Simulation summary

| Compound | Space group | Case | Method | Remark | Result |
|---|---|---|---|---|---|
| tetragonal ScP$_2$S$_4$I | P4/mmm, No. 123 | - | PET-MAD-S 1.6 (machine-learned potential) | - | lowest Γ-point phonon frequency excluding acoustic modes (imaginary reported as negative) -168.9 cm^-1 |
| hexagonal V$_4$CP$_2$ | P$\bar{6}$2m, No. 189 | -1.5% [11$\bar{2}$0] uniaxial strain | PBE | - | DOS within ~0.4 eV of E$_F$ 0.643 states/eV per atom; strain energy 2.396 meV atom⁻¹; stress along the uniaxial loading direction (positive for tension) -4.421 GPa |
| orthorhombic WRu$_4$Ir | Amm2, No. 38 | -2.4% [100] uniaxial strain | PBE | - | DOS within ~0.2 eV of E$_F$ 0.814 states/eV per atom |
| LuZnSn | Ima2 | - | SevenNet-0 (machine-learned potential) | doubtful: it relaxed to a cell whose proportions differ from the given one's by over 8% | compression modulus 64 GPa |
| trigonal HfNb$_2$CN$_2$ | P3m1, No. 156 | - | PBEsol | - | mean atomic volume 11.0 Å³ per atom |
| AlTaO4 | P-4m2 | - | r2SCAN | - | formation energy -2.98 eV/atom |
| tetragonal ordered Zn$_{0.5}$Mg$_{0.5}$ | P4/mmm, No. 123 | - | PBEsol | - | compression modulus 56 GPa |
| orthorhombic BaZrO$_3$ | Cmmm, No. 65 | constrained to the PbZrO$_3$ lattice | PBE | - | ⟨d$_{NN}$⟩ 2.274 Å; ⟨d⟩ from the Ba site to its 5 NNs 2.969 Å |